DFT results

Calculations on Zn$_{Ga}$ in monoclinic IGZO (space group P2/m, monoclinic) (cation-ordered structure, lowest-energy configuration for each charge state) with HSE06 (remark: the supercell may bias an open shell's anisotropy; not checked against measurements) yield a change in formation energy at a hydrostatic volume change of -1.5% (charge 0) of 60 meV, a change in formation energy at a hydrostatic volume change of +1.5% (charge 0) of -61 meV, a change in formation energy at -2% biaxial strain in the (001) plane (charge 0) of 105 meV, a change in formation energy at +2% biaxial strain in the (001) plane (charge 0) of -70 meV, a change in formation energy at -1% strain under uniaxial stress along [100] (charge 0) of 15 meV and a change in formation energy at +1% strain under uniaxial stress along [100] (charge 0) of -16 meV.
Calculations on B on Si's site next to Zn on Si's site in diamond cubic Si (space group Fd-3m) (charge 0, spin 1/2, about Cs symmetry, nucleus: Zn with 3 Si at 2.34 to 2.42 Å, part of the defect, 2.42 Å from the atom with the most spin) with HSE06 (remark: the ground state is unsure; probably depends on the cell's size; the isotropic part lacks core polarization) yield a principal ⁶⁷Zn hyperfine value (smallest in size) of -4.27 MHz, a principal ⁶⁷Zn hyperfine value (middle in size) of -32.8 MHz and a principal ⁶⁷Zn hyperfine value (largest in size) of -38.3 MHz.
Calculations on the first transition state in the aqueous cleavage of the Ga-O bond of Ga(OH)2(H2O)-OZn(OH)(H2O)2 (a cluster model of an oxide of In, Ga, Zn or Sn, such as IGZO or ITO) by HCl (3 further explicit waters, etchant at 1 mol/L, its parts already together, a path on which the metal first binds the new group; at this point: Ga-Cl forms) with B3LYP-D4/C-PCM yield a Ga-O distance (bond to the leaving group) of 1.905 Å, a magnitude of the imaginary frequency of 42 cm-1, a Ga-Cl distance (forming bond) of 3.332 Å and an angle between the forming bond and the bond to the leaving group of 167 degrees.
With rev-vdW-DF2, we obtain for CF$_{3}$C(O)CC(CF$_{3}$)O(ads) on Ir(111) a shortest bond from adsorbate O to surface Ir of 2.08 Å, a shortest bond from adsorbate C to surface Ir of 2.17 Å, a O-C bond length within the adsorbate of 1.27 Å, a longest C-C bond length within the adsorbate of 1.55 Å and a longest C-F bond length within the adsorbate of 1.35 Å.